Calculated properties

Crystal; Symmetry; System; Method; Remark; Result
molybdenum; Im-3m, No. 229; foreign Ru atom on the (110) crystal face, unreconstructed, with the step along [1-11], on the vicinal (5 4 -1) surface with terraces 11.5 Å wide, one Ru per 8.1 Å of step, with Ru as an adatom on the terrace; PBEsol; -; atomic magnetic moment of ruthenium 0.0 μB
pentatitanium trisilicide; P63/mcm, No. 193; vacancy-mediated ruthenium diffusion, on Ti's site, paired with a vacancy of Ti; r2SCAN; -; "μ(Ru) in the lowest-energy state 0.02 μB; defect relaxation volume in the ground state -12.5 Å3; shortest Ru–Si interatomic distance in the most stable configuration 2.50 Å; shortest Ru–Ti interatomic distance in the most stable configuration 2.55 Å"
Cu; Fm-3m; Ru migration by the vacancy mechanism, on Cu's site, paired with a vacancy of Cu; RPBE on r²SCAN geometries; -; Ru magnetic moment at the saddle point 0.35 μB
interstitial Ru in amorphous Ti37Al27C36; -; relaxed from the largest voids, mean over sites; r2SCAN; a learned potential made the glass; "on-site magnetic moment of ruthenium in its relaxed configuration 0.0 μB; distance from Ru to its nearest neighbor at rest 2.13 Å"
iridium(IV) oxide; P42/mnm, No. 136; ruthenium substitutional on oxygen (Ru_O); optB86b-vdW on r²SCAN geometries; -; atomic magnetic moment of ruthenium 0.34 μB
aluminium; Fm-3m, No. 225; ruthenium substitutional (Ru_Al), 108-site supercell; r2SCAN; -; atomic magnetic moment of ruthenium 0.00 μB
hafnium metal; P63/mmc, No. 194; vacancy-mediated ruthenium diffusion, on Hf's site, paired with a vacancy of Hf; r2SCAN; -; "Ru magnetic moment at the saddle point 0.0 μB; saddle-point relaxation volume -14.9 Å3; nearest ruthenium-hafnium distance at the transition state 2.47 Å"
V2AlC; P63/mmc; interstitial Ru; r2SCAN; -; "atomic magnetic moment of ruthenium 0.0 μB; defect relaxation volume 16.4 Å3; minimum Ru-Al distance 2.22 Å; minimum Ru-V distance 2.46 Å"